Computed values

r2SCAN+rVV10 run on SiMe4 adsorbed on bare rutile SnO2(110), coverage 0.78 per nm², intact finished: shortest C_ads–Sn_surf bond distance = 2.83 Å, largest Δd(Si-C) on adsorption = 0.018 Å